Task: estimate the GGA-PBEsol result for the (111) surface of Pd (Fm-3m) (17.9 Å film).
Answer: surface energy 1.75 J/m2
As measured, Pd (fcc, Fm-3m) has a mean surface energy of 2.1 J/m².

Q: What does DFT-LDA give for Br_Te in trigonal Sn₂S₂SeTe (P3m1, No. 156) (-2% biaxial strain in the (0001) plane (indexed on the ordered cell), 1 in 4)?
A: The density of states within about 0.4 eV of the Fermi level is 0.254 states/eV per atom.

Q: What does HSE give for InAlN2 (I-42d)?
A: The computed band gap is 2.58 eV.
When Al0.5In0.5N (alloy, wurtzite, P63mc) is measured, the optical gap is 2.56 eV (film, sputtered on sapphire, degenerate n-type 10^20-10^21 cm-3, Burstein-Moss shifted).

Q: What does MACE-MPA-0 (machine-learned potential) give for the (0001) surface of rhombohedral TiOF (R3̄m, No. 166) (film thickness 11.5 Å)?
A: The surface energy is -0.13 J/m2.